Calculated properties

fluorinated monoclinic HfO2(-111), with 18.3 F per nm², reaction Hf* + 4 F* + HCOOH(g) → Hf vacancy + HfF3(HCOO)(g) + HF(g) at a top Hf atom (originally bonded to 6 F; already out on the surface, 6.3 Å from its lattice site), in a rebuilt form of the surface, 1.31 nm² cell by HSE06-D3(BJ)//r²SCAN+rVV10 (remark: r2SCAN+rVV10 missed its lab check on which materials etch; the surface has many rebuilt forms, and lower ones may exist; the surface is metastable, as it has a lower form) => energy of the overall reaction per atom removed 2.66 eV
H_i near the Si3N4/GaN interface, both polar faces of GaN, 1.0 Å into a-Si3N4, interface 1 = Ga-face (0001) GaN in contact with Si3N4, 1 N bonding in the +1 charge state, 1 Si bonding in the -1 charge state, Fermi energy at the GaN VBM, H2 molecules as reference by hybrid DFT (HSE06) (remark: one site in one model; not checked against measurements) => formation energy of the defect with charge q = +1 -2.63 eV
MgSiO3 in non-crystalline form, reaction Mg-O + NH3 → Mg-NH2 + H-O of one molecule with one Mg-O bond, for cleavage of one typical Mg–O bond of length 1.96 Å, Mg center bound to 4 O, departing O bound to 1 Si and 3 Mg, angles at O of 90°, 95° and 156° to the bond by transition-state theory on r²SCAN+rVV10 (remark: not checked against measurements; a learned potential made the glass; other bonds change too; the search is unsure in glasses with a metal; the attacked bond doesn't fully break; no tunnelling or back reaction) => log10 of the reaction rate constant k in s⁻¹ at 400 °C, starting from the molecular precursor state beside the bond 3.8, log10 of the number of reactions per bond per second at 400 °C when equilibrated with the gas at 1 bar -11.2, log10 of the reaction rate constant k in s⁻¹ at 900 °C, starting from the molecular precursor state beside the bond 8.1, log10 of the number of reactions per bond per second at 900 °C when equilibrated with the gas at 1 bar -4.1
heterobilayer of ZrSSe over SnS2, stacked AbC BaC, with atomic planes Se, Zr, S from the bottom up in the upper layer, bottom-up stacking notation, uppercase anions, strained into a commensurate 1×1 cell by optB86b-vdW (remark: not checked against measurements) => potential step (top vacuum minus bottom vacuum) -28.6 mV, rigid-layer shear (C) mode frequency 18.9 cm⁻¹, rigid-layer compressional mode frequency 34.4 cm⁻¹
amorphous In-Ga-Zn oxide (In:Ga:Zn = 1:2:1), Zn atom (bonded to 4 O; 3.63 Å from the defect) at interstitial H (charge -1; as H on metal; nearest metals In at 1.7 Å, Ga at 2.5 Å, Ga at 3.1 Å, Ga at 3.1 Å and In at 3.2 Å) by LAK on r²SCAN geometries (remark: such values missed their lab check; a learned potential made the glass; usually not the lowest form at this charge) => nuclear quadrupole coupling constant C_Q of ⁶⁷Zn -25.7 MHz
InGaZnO4 in non-crystalline form, reaction In-O + H2 → In-H + H-O of one molecule with one In-O bond, one In–O bond (2.2 Å, chosen for a low saddle-point energy), In under attack 5-fold coordinated by O, leaving O shared by 2 Zn and 2 In at 103°, 104° and 105° to the bond by r²SCAN+rVV10 (remark: barely checked against measurements; a learned potential made the glass; other bonds change too; probably about 0.2 eV too low, to judge by coupled cluster on molecules; the search is unsure in glasses with a metal; reducing the cations instead may be far more favourable; next to no barrier is left with zero-point energy) => barrier to reaction from the molecule's energetically most favourable state beside the bond 0.04 eV
MgZnSe2 in P-4m2, interstitial Ta, an ordered alloy by DD-RSH-CAM (remark: a lower state may be missing; spin-orbit coupling matters here, and is left out; less sure for a partly filled d or f shell; this method missed its lab check) => (+3/+2) defect level above the top of the valence band 0.90 eV, (+3/+2) defect level below the bottom of the conduction band 2.85 eV, (+2/+1) defect level above the top of the valence band 2.78 eV, (+2/+1) defect level below the bottom of the conduction band 0.97 eV, (+1/0) defect level above the top of the valence band 3.49 eV, (+1/0) defect level below the bottom of the conduction band 0.26 eV
Pd2Si in P-62m, interstitial In (In_i) diffusion by DFT (r2SCAN) => QTAIM charge of In in the ground-state configuration 0.68 e, m_In, lowest-energy state 0 Bohr magnetons, relaxation volume in the lowest-energy state 23.8 Å3, shortest In-Pd distance in the lowest-energy state 2.56 angstrom, shortest In-Si distance in the lowest-energy state 2.86 angstrom
ordered In0.25Al0.75P in P-43m, C_In, alloy with an ordered atomic arrangement by DFT (r2SCAN) => shortest C–P bond length, q = +1 1.98 angstrom, C displacement from the ideal lattice site, charge state +1 0.02 angstrom, shortest C–P bond length, q = 0 1.90 angstrom, C displacement from the ideal lattice site, charge state 0 0.44 angstrom, shortest C–P bond length, q = -1 1.83 angstrom, C displacement from the ideal lattice site, charge state -1 0.86 angstrom
gaseous AlBr3(PMe3), name: tribromo(trimethylphosphine)aluminium by G0W0@ωB97X-D3(BJ)//ωB97X-D3(BJ) => binding energy of occupied level 1 counted down from the HOMO, degenerate levels counted once 9.9 eV
interfacial N dangling bond backed by three Ga, with F added, in SiO2 on the polar faces of GaN, 1.1 Å from the SiO2/N-face GaN(000-1) interface (interface 2), on the GaN side by hybrid DFT (HSE06) (remark: one site in one model; the site was built around H, so may be tight; a lower structure may be missing; the passivant doesn't stay bonded at the defect; the defect moves or rebonds away from this site; not checked against measurements) => energy gained by moving F from an interstitial site 4.9 Å into GaN to the bound site, E_F at the conduction-band edge of GaN 0.80 eV
N replacing O near the interface of an amorphous HfO2 layer on amorphous In3GaZn2O8, distance to interface 1 = 2.6 Å, in a-In3GaZn2O8, nearest neighbors 3 × In, 1 × Zn by hybrid DFT (HSE06) (remark: one site in one model; a metastable level; the glass itself may hold the carrier; includes a wider rearrangement of the stack; this method missed its lab check) => trap energy E_T − E_V for the +1/0 transition, with respect to the a-HfO2 valence band 2.15 eV, energy from the +1/0 transition level up to the amorphous HfO2 CBM 3.41 eV
non-crystalline SiBCN with 8 atom % H (represented by Si28B24N54C8H10), reaction B-C + HBr → B-Br + H-C of one molecule with one B-C bond, at one 1.55 Å bond picked as typical, with the attacked B bonded to 2 N and 1 C, and the leaving C to 2 B and 2 Si at angles of 99°, 111° and 118° to the bond, before the molecule comes by r²SCAN+rVV10 (remark: the glass is a bond-switching model) => q_Bader(attacked B) 2.18 e, Bader charge of the leaving carbon -2.74 e
rutile GeO2, Fe_Ge, charge -1, spin 5/2, about D2h symmetry, nucleus: Ge with 6 O at 1.85 to 1.93 Å, 3.42 Å from the atom with the most spin, mean of 4 alike by r²SCAN on HSE06 geometries (remark: the isotropic part lacks core polarization) => isotropic ⁷³Ge hyperfine constant -0.98 MHz, b(⁷³Ge) (hyperfine tensor with A∥ = a + 2b) -0.09 MHz
OH-terminated m-ZrO2(-111) (4.5 bridging OH nm⁻²), surface Zr atom (bonded to 8 O; 1.9 Å below the adsorbate-free surface's top heavy atom) beside intact adsorbed Si(OEt)4, adsorbed at a surface density of 0.75 × 10¹⁴ per cm² by r²SCAN ΔSCF on r²SCAN+rVV10 geometries (remark: its lab check passed, but had no case like this; its calibration, in a metal, may not carry over; a bond of the surface opens; less sure for a transition metal in a compound) => Zr 3d5/2 BE (vs. E_vac of the adsorbate-free surface, one-point calibration to experiment) 186.31 eV
β-Si3N4(0001) with 6.0 NH2 and 6.0 NH per nm², C atom (in C6H16HfN2; bonded to 3 H and N; one of 2 alike) of the adsorbed product of the step N-H* + N-Hf(NEtMe)3* → (N)2Hf(NEtMe)2* + HNEtMe (earlier: Hf(NEtMe)4 binds at N-H and loses NEtMe as HNEtMe), coverage 0.67 per nm² by PBEsol ΔSCF on r²SCAN+rVV10 geometries (remark: not checked against measurements; the product may have lower forms) => core-level shift of C 1s, referenced to C bonded to 3 H and N in isolated Hf(NEtMe)4, mean of 4 such atoms -1.12 eV
a-GaZnO (Ga:Zn = 5:1), Ga atom (bonded to 4 O; 2.80 Å from the defect) at interstitial H (charge +1; as a hydroxyl; nearest metals Ga at 2.4 Å, Ga at 2.4 Å, Ga at 2.8 Å, Zn at 2.9 Å and Ga at 3.0 Å) by HSE06 on r²SCAN geometries (remark: such values missed their lab check; a learned potential made the glass) => gallium-71 quadrupolar coupling C_Q -18.6 MHz
bilayer of GaSe-type GaInTe2 (Te-In-Ga-Te from the bottom) on GaSe-type GaInTe2 (Te-Ga-In-Te from the bottom) in AbbA BccB stacking, stacking sequence read from the bottom up, capital letters denote anions by optB86b-vdW (remark: not checked against measurements) => potential step (top vacuum minus bottom vacuum) -35.3 mV, rigid-layer shear (C) mode frequency 12.2 cm⁻¹, rigid-layer compressional mode frequency 20.8 cm⁻¹, atom-averaged electrostatic potential of the upper layer minus that of the lower layer -36.5 mV
Ta2N in P-31m, vacancy-mediated migration of Cr, replacing tantalum, with a tantalum-site vacancy as its partner by RPBE on r²SCAN geometries (remark: not checked against measurements) => impurity–vacancy binding energy (positive if attractive) 0.31 eV
a shorted capacitor of polar (Pca21) Hf0.5Zr0.5O2 (001) between TaN(001) electrodes, 8 cation planes thick, ordered alloy, rock-salt TaN strained to fit the film, abrupt single-domain model, polarization counted from cubic fluorite by TASK on r²SCAN+rVV10 geometries (remark: the same calculation in r2SCAN+rVV10 missed its lab check; the electrode is strained by up to 6.9%; includes any change in the interface's bonding) => change in electron Schottky barrier height on polarization reversal (P away from minus toward the electrode) 0.61 eV
C-type Y2O3, interstitial Cl (Cl_i) diffusion, path: the lowest for long-range travel, charge +1 by DFT (r2SCAN) (remark: a rival form or path lies close; not checked against measurements) => lowest eigenvalue of the saddle-point elastic dipole tensor relative to the orientation-averaged ground state (positive for lattice expansion) -6.2 eV, middle eigenvalue of ΔP = P_saddle − ⟨P_ground state⟩, with ⟨ ⟩ the average over orientations (positive for lattice expansion) -2.1 eV, largest principal value of the saddle-point elastic dipole tensor relative to the orientationally averaged ground-state dipole tensor (positive for lattice expansion) 3.4 eV
CH2C(CH)NH2* → CH2C(CH)NH* + H* step on a θ-CuAl2(101) slab with mixed Al/Cu termination by harmonic transition-state theory on optB88-vdW//rev-vdW-DF2 (remark: the same calculation in rev-vdW-DF2 missed its lab check on barriers; the surface itself rearranges) => log10 of the forward rate coefficient in s⁻¹ at 200 °C 0.2, log10 of the forward rate coefficient in s⁻¹ at 300 °C 2.3, log10 of the forward rate coefficient in s⁻¹ at 400 °C 3.8
metal-ferroelectric-metal stack of (001)-oriented P4mm PbTiO3 and Ir(001) electrodes at zero bias, thickness 16 cation planes, TiO2 at the lower interface and PbO at the upper, fcc Ir at the film's in-plane lattice constant, abrupt interfaces, one domain by r²SCAN+rVV10 (remark: not checked against measurements; carriers spilled into the film in r2SCAN+rVV10, so barriers and fields reflect a pinned band edge, not the interface; such voltages were far off in lab checks, mostly with the wrong sign) => V_bi at D = 0 (top electron barrier minus bottom) 0.82 V
gas-phase protolysis Ru(C2H5)Cp(CO)2 + H2O2 → Ru(OOH)Cp(CO)2 + C2H6 by PBE0-D3(BJ)//ωB97X-D3(BJ) (remark: the same calculation in ωB97M-V missed its lab check on activation energies) => singlet TS enthalpy at 298 K with respect to the isolated reactants (step 2 of 2) 59.9 kJ mol⁻¹